First-principles data

Heusler InPd2Dy; PBEsol+U (remark: doubtful: the run may have ended in a false, metastable or unconverged electronic or spin state); net magnetic moment 1.12 μB per atom